DFT results

Ti(NMe2)4 adsorbed on bare β-Si3N4(0001) (non-dissociative adsorption, θ = 0.67 nm⁻²) was studied in ωB97M-V//r²SCAN+rVV10 (remark: not checked against measurements; the surface is metastable, as it has a lower form; at best metastable, as a reacted form is lower in r2SCAN+rVV10), where its adsorption energy E_ads (negative = exothermic) equals -5.90 eV.